We ran rev-vdW-DF2 on TaH₂ surface species on a TaSi₂(101̄2) slab with silicon termination (remark: the surface itself rearranges) and found that its smallest bond length between Ta of the adsorbate and Si of the surface is 2.50 Å, its nearest-neighbor distance from adsorbate Ta to surface Ta is 2.73 Å, its smallest bond length between H of the adsorbate and Ta of the surface is 1.91 Å and its longest Ta-H bond length in the adsorbate is 1.96 Å. We ran r2SCAN+rVV10 on TaCl5 adsorbed on bare NiSi(010), in the setting Pnma, whose b is the shortest axis (coverage 0.89 per nm², intact) (remark: the thin slab distorts; the surface is metastable, as it has a lower form; at best metastable, as a reacted form is lower in r2SCAN+rVV10) and found that its shortest Ta_ads–Si_surf bond distance is 3.10 Å, its shortest Ta_ads–Ni_surf bond distance is 2.56 Å, its shortest Cl_ads–Ni_surf bond distance is 2.25 Å, its shortest Cl_ads–Si_surf bond distance is 2.18 Å and its largest change in Ta-Cl bond length on adsorption is 0.306 Å.